[HSE06] W3TiSe4Te4 [Pmm2] (remark: doubtful: it includes the strain energy of another functional's geometry): energy of formation = -0.48 eV per atom
[HSE06] LaIn2BiTe2S2 [P2/m]: calculated band gap = 0.49 eV
[r²SCAN] GdCuOSe [P4/nmm], [100] axis strained uniaxially by +2.25%: largest spin moment on one atom = 6.911 μB, energy relative to the unstrained cell = 3.874 meV/atom, uniaxial stress, positive in tension = 3.294 GPa
[HLE16] Zn2HfSnO6 [R3]: calculated smallest direct gap = 3.793 eV
[GGA-PBEsol] CaHN [Pnma]: static permittivity = 32.2
[LDA] W4Ag [I4/mmm]: density of states within about 0.2 eV of the Fermi level = 0.889 states/eV per atom
[r²SCAN] Co3SiAl2 [P4/mmm]: volume = 11.0 Å³ per atom
[HSE06] Li3Zr3PdPt2Ga3 [Imm2] (remark: doubtful: it includes the strain energy of another functional's geometry): energy of mixing from LiZrPtGa and LiZrPdGa in the F-43m structure = 0.544 meV/atom
[HSE06] MoNbPd4 [Pmmm] (remark: doubtful: it includes the strain energy of another functional's geometry): energy of formation = -0.33 eV per atom
[PET-MAD-S 1.6+D3(BJ) (machine-learned potential)] LaAt3 [Cmcm]: volume = 41.4 Å³ per atom
[PET-OMAD-S (machine-learned potential)] Ti2Ru3IrAl2 [P4/mmm]: shear modulus (Hill average) = 112.8 GPa, Young's modulus (Hill average) = 287.3 GPa, elastic constant C11 = 390.3 GPa, elastic constant C12 = 124.8 GPa, elastic constant C13 = 119.8 GPa, elastic constant C33 = 391.4 GPa
[mBEEF] Mg2HgZnSe4 [Pmm2]: mean electron mass = 0.17 electron masses
[r²SCAN] LuVO4 [Cmcm]: calculated band gap = 3.62 eV [lab value: LuVO4 (I41/amd): band gap = 3.8 eV (single crystal)]
[LMBJ] Ni2SnO4 [Fd-3m] (remark: not the ground state): largest spin moment on one atom = 1.799 μB
[PET-MAD-S 1.6 (machine-learned potential)] Ba3TiSn2O9 [P-3m1]: shear modulus (Hill average) = 107.3 GPa, Young's modulus (Hill average) = 263.0 GPa, elastic constant C11 = 304.4 GPa, elastic constant C12 = 88.70 GPa, elastic constant C13 = 86.30 GPa, elastic constant C33 = 306.4 GPa
[LDA] NaSrInF6 [P312]: energy of formation = -3.24 eV per atom